Computed values

| Formula | Space group | Case | Theory | Remark | Isotropic hyperfine constant a_iso of ¹³⁹La [MHz] | ¹³⁹La dipolar hyperfine term A_dip (A∥ = A_iso + 2A_dip) [MHz] |
|---|---|---|---|---|---|---|
| hexagonal La2O3 | P-3m1 | F on O's site next to a vacancy of O, charge -3, spin 1, on the O site with 6 La at a mean 2.73 Å and the O site with 4 La at a mean 2.39 Å, about C1 symmetry, nucleus: La with 5 O at 2.35 to 3.01 Å and 1 F at 2.91 Å, with the most spin | r2SCAN on HSE06 geometries | hardly checked against measurements for such a metal; the ground state is unsure; the orbital term is left out, and may be large; the isotropic part lacks core polarization | 104 | -4.04 |
| alpha-Al2O3 | No. 167 | La–Y defect pair (La(Al)–Y(Al)), charge +2, spin 1, about C1 symmetry, nucleus: La with 10 O at 2.14 to 2.97 Å, part of the defect, 4.21 Å from the atom with the most spin | HSE06 | the isotropic part lacks core polarization | 80.1 | 23.8 |
| monoclinic ZrO2 | P21/c | La on Zr's site next to Ta on Zr's site, charge +1, spin 1/2, about C1 symmetry, nucleus: La with 7 O at 2.24 to 2.46 Å, part of the defect, 4.42 Å from the atom with the most spin | DD-PBE0 on HSE06 geometries | hardly checked against measurements for such a metal; a lower, rearranged state exists; the isotropic part lacks core polarization | 83.7 | 29.2 |
| ZrSiO4 | I41/amd | La on Zr's site next to a vacancy of O, charge -2, spin 1/2, about Cs symmetry, nucleus: La with 7 O at 2.33 to 2.60 Å, part of the defect, 3.49 Å from the atom with the most spin | DD-PBE0 on HSE06 geometries | hardly checked against measurements for such a metal; the isotropic part lacks core polarization | -34.0 | -5.41 |
| monoclinic HfO2 | P21/c | In on Hf's site next to La on Hf's site, charge -1, spin 1/2, about C1 symmetry, nucleus: La with 7 O at 2.24 to 2.48 Å, part of the defect, 4.42 Å from the atom with the most spin | HSE06 | this charge is never the stable one; the isotropic part lacks core polarization | 139 | 36.4 |
| HfZrO4 | No. 7 | Al–La defect pair (Al(Hf)–La(Hf)), polar orthorhombic phase, Hf and Zr in alternate (001) planes, charge -1, spin 1/2, about C1 symmetry, nucleus: La with 8 O at 2.21 to 2.95 Å, part of the defect, 2.6 Å from the atom with the most spin | r2SCAN on HSE06 geometries | this charge is never the stable one; the isotropic part lacks core polarization | 44.2 | 17.6 |